First-principles data

r2SCAN run on TiPd3Al [Cmcm] finished: calculated band gap = 0.00 eV
r2SCAN run on Ta4MoCr [P4/mmm] finished: calculated band gap = 0.00 eV
r2SCAN+U run on CuUO4 [P21/c] finished: calculated band gap = 1.74 eV
r2SCAN run on K2Zn3(SeO3)4 [C2/c] finished: calculated band gap = 4.64 eV
HSE06 run on Sr3LaCr2O8 [Amm2] finished: calculated band gap = 1.90 eV
GW (G0W0 from r2SCAN) run on Y2S3 [Pnma] finished: calculated band gap = 1.83 eV; vs observed: Y2S3 (monoclinic, P21/m): band gap = 2.58 eV
HSE06 run on C14H8I2N4 [P21/c] finished: calculated band gap = 3.12 eV
HSE06 run on Ba2NbOS3 [Immm] finished: calculated band gap = 0.29 eV
r2SCAN run on Tl2CrTi2S6 [P-1] finished: calculated band gap = 0.24 eV
HSE06 run on Rb2AgBrCl6 [I4/mmm] finished: calculated band gap = 0.73 eV
HSE06 run on Ba3BiZr2O9 [P-3m1] finished: calculated band gap = 0.69 eV
r2SCAN run on Ca3Al2Ge3 [Pnma] finished: calculated band gap = 0.00 eV
HSE06 run on MnInAlS4 [I-4] finished: calculated band gap = 3.28 eV
HSE06 run on C30H22Fe2N4O4 [P-1] finished: calculated band gap = 4.74 eV
r2SCAN+rVV10 run on KHgBrF2 [P21/m] finished: calculated band gap = 2.72 eV
r2SCAN run on TlCuScS3 [P2_1/m] finished: calculated band gap = 0.00 eV
HSE06 run on Ta9VO25 [I-4] finished: calculated band gap = 4.07 eV
HSE06 run on Ta3NbS6 [P6_322] finished: calculated band gap = 0.43 eV
HSE06 run on MgWFe4 [F-43m] finished: calculated band gap = 0.00 eV
r2SCAN run on Ta5Ru6Cu [Immm] finished: calculated band gap = 0.00 eV
r2SCAN+rVV10 run on (H3O)C2O2Cl3·5H2O [P-1] finished: calculated band gap = 4.92 eV
HSE06 run on AgW3O9F [Cc] finished: calculated band gap = 2.87 eV
HSE06 run on Cs3Cm(PO4)2 [P-3m1] finished: calculated band gap = 6.12 eV
r2SCAN run on La2Rh4BiAs3 [P-4m2] finished: calculated band gap = 0.00 eV
HSE06 run on BaTeSe2 [Pm] finished: calculated band gap = 0.00 eV
HSE06 run on Sb2Se [C2/m] finished: calculated band gap = 0.00 eV
HSE06 run on double perovskite Ba2CaIrO6 finished: calculated band gap = 1.70 eV
r2SCAN run on Ta4CP2 [P-62m] finished: calculated band gap = 0.00 eV
HSE06 run on KMoF4 [P-1] finished: calculated band gap = 3.63 eV
HSE06 run on NaErO2 [C2/c] (remark: 4f levels left out) finished: calculated band gap = 5.87 eV
HSE06 run on Rb3Sc(PO4)2 [P-3m1] finished: calculated band gap = 6.21 eV
HSE06 run on C6H4ClNO3 [P2_1/c] finished: calculated band gap = 3.84 eV